We ran rev-vdW-DF2 on solid Cr(C14H24N)2 (C14H24N has SMILES Cc1c(C(C)(C)C)[n-]c(C(C)(C)C)c1C) (molecular crystal, space group P21/c, 4 formula units per primitive cell) and found that its mean Cr–N bond distance is 2.070 Å, its mean Cr–C bond distance is 2.182 Å, its minimum intermolecular H–H distance is 2.14 Å, its shortest intermolecular carbon–hydrogen contact distance is 2.83 Å and its minimum intermolecular C–C distance is 3.53 Å.